Simulation summary

1. Ga substituting for As near the interface of Al2O3 with As-terminated GaAs(001), 9.4 Å into the GaAs from interface 2, the lower As-terminated (001) face of GaAs against Al2O3, at a site bonded to 4 Ga: HISS (remark: one site in one model; one charge is only metastable; not converged with the cell's size; the same calculation in HSE06 missed its lab check) E(+2/+1) − E_V, with E_V of GaAs -0.17 eV